Computed values

r²SCAN gives γ-P3N5 (space group Imm2) (-3% uniaxial strain along [100]) a longest N–neighbour distance in the first coordination sphere of 1.715 Å and a ⟨ε⊥⟩ of 0.249 %.
GGA-PBEsol gives RbKLiRhH₆ (space group #156) a Voigt–Reuss–Hill shear modulus of 10.79 GPa, a Hill-averaged Young's modulus of 26.79 GPa, an elastic modulus C11 of 38.14 GPa, an elastic modulus C12 of 11.70 GPa and an elastic modulus C13 of -1.62 GPa.
rVV10 gives OsInOCl4 (space group C2/m) (remark: without LO-TO splitting) a top zone-centre optical mode of 780 cm^-1.
HSE predicts that LaNbGe (space group #129) has an enthalpy of formation of -0.67 eV atom⁻¹.
N12 gives alpha-Zn₃V₂O₈ an average volume per atom of 11.0 Å3/atom.
LDA predicts that Sb₂SeSTe (space group #9) (remark: doubtful: it relaxed to a cell whose proportions differ from the given one's by over 8%) has a lowest zone-centre optic mode frequency (negative when imaginary) of 46.85 cm^-1.
GGA-PBEsol gives HfZr₂ (space group #191) an average volume per atom of 21.8 Å3/atom.
SevenNet-0 (machine-learned potential) gives VCrNi₈ (space group #83) (+2.4% biaxial strain in the (001) plane, other dimensions held) an E(ε) − E(0) of 15.22 meV atom⁻¹ and an avg. in-plane stress (+ = tension) of 9.038 GPa.